DFT results

polar orthorhombic (Pca21) HfO2 with Gd on 6.25% of the cation sites and compensating vacancies on 1.56% of the O sites, (111) film at +2% biaxial strain, one quasi-random Hf30Gd2O63 cell, single domain, axis 1 the long one and 3 along the polarization as counted from fluorite
functional: LDA
remark: not checked against measurements
d33,f along the film normal: 0.40 pm/V

wurtzite BeO with Mg on 41.7% of the cation sites, stress-free, one quasi-random Be28Mg20O48 cell, single domain
functional: LDA
remark: not checked against measurements
d33,f (clamped film, along c): 9.37 pm/V

wurtzite AlN with La on 33.3% of the cation sites, (0001) film at -1% biaxial strain, one quasi-random Al32La16N48 cell, single domain
functional: r2SCAN
remark: the same calculation in r2SCAN+rVV10 missed its lab check
d33,f along the film normal: 3.83 pm/V

polar orthorhombic (Pca21) HfO2 with Ba on 3.12% of the cation sites and compensating vacancies on 1.56% of the O sites, single-domain (001) epitaxial film at -3% in-plane biaxial strain, single Hf31BaO63 SQS, 1 ∥ long axis, 3 ∥ polarization defined relative to the fluorite phase
functional: r2SCAN
remark: not checked against measurements; functionals disagree widely
d33,f along the film normal: -0.96 pm/V

polar orthorhombic (Pca21) Hf0.5Zr0.5O2 with Ga on 6.25% of the cation sites and compensating vacancies on 1.56% of the O sites, (001) film at -3% biaxial strain, one quasi-random Hf15Zr15Ga2O63 cell, single domain, axis 1 the long one and 3 along the polarization as counted from fluorite
functional: LDA
remark: not checked against measurements; functionals disagree widely
d33,f along the film normal: -0.52 pm/V

Be-substituted wurtzite ZnO (8.33% cation-site substitution), (0001) growth plane, -1% biaxial strain, one quasi-random Zn44Be4O48 simulation cell, free of domain walls
functional: PBEsol
remark: the same calculation in r2SCAN+rVV10 missed its lab check
d33,f along the film normal: 4.40 pm/V

La-substituted wurtzite GaN (33.3% cation-site substitution), (0001) growth plane, +2% biaxial strain, one quasi-random Ga32La16N48 simulation cell, free of domain walls
functional: r²SCAN+rVV10
remark: this method missed its lab check; functionals disagree widely
d33,f along the film normal: 8.14 pm/V

polar orthorhombic (Pca21) ZrO2 with Al on 6.25% of the cation sites and compensating vacancies on 1.56% of the O sites, single-domain (111) epitaxial film at -1% in-plane biaxial strain, single Zr30Al2O63 SQS, 1 ∥ long axis, 3 ∥ polarization defined relative to the fluorite phase
functional: r²SCAN+rVV10
remark: not checked against measurements; the polar phase is strongly distorted; functionals disagree widely
d33,f along the film normal: -9.60 pm/V

HfO2 (Pca2₁), (101) thin film under 0% epitaxial strain, equal biaxial, single-domain, Cartesian 1 along the longest lattice vector, 3 along +P with fluorite as the zero of polarization
functional: LDA
remark: not checked against measurements
d33,f along the film normal: -2.92 pm/V

Pca2₁ Hf0.5Zr0.5O2 with 6.25% Ce on the cation sites, single-domain (001) epitaxial film at +3% in-plane biaxial strain, single Hf15Zr15Ce2O64 SQS, 1 ∥ long axis, 3 ∥ polarization defined relative to the fluorite phase
functional: r²SCAN+rVV10
remark: not checked against measurements
d33,f along the film normal: -8.23 pm/V

wurtzite GaN with In on 16.7% of the cation sites, (0001) film at -1% biaxial strain, one quasi-random Ga40In8N48 cell, single domain
functional: PBEsol
remark: the same calculation in r2SCAN+rVV10 missed its lab check
d33,f along the film normal: 1.98 pm/V

ZrO2 (polar orthorhombic, Pca2_1) co-doped with Gd on 6.25% and Ga on 6.25% of cation sites, with charge-compensating vacancies on 3.12% of the O sublattice, unstressed, one Zr28Gd2Ga2O62 special quasi-random structure, single-domain, long axis labelled 1, positive 3 along the polarization relative to the fluorite parent phase
functional: HSE06
remark: not checked against measurements; functionals disagree widely
d33,f (clamped film, along c): 9.65 pm/V